Calculated properties

Task: estimate the DFT-r2SCAN result for V4Ru3Ge in Im-3m.
Answer: calculated E_gap 0.00 eV

Q: What does DFT-HSE06 give for Sr2ZnAs2 in Cmc21?
A: The calculated direct band gap is 1.13 eV, the ρ is 4.74 g cm⁻³ and the ΔE vs. competing phases is -65 meV/atom.